Calculated properties

compound  case  method  result
fourth intermediate in the aqueous cleavage of the Si-N bond of Si(NH2)2F-NHSiH3 (a cluster model of silicon nitride) by acid hydrolysis with H3O⁺  6 further explicit waters, etchant at 1 mol/L, associative path; at this point: adduct  B3LYP-D4/C-PCM  Si–N distance to the leaving group 1.768 Å
gaseous Si(NSi2H6)  name: (disilylamido)silicon  ωB97X-D3(BJ)  distance from central Si to ligand N 1.722 Å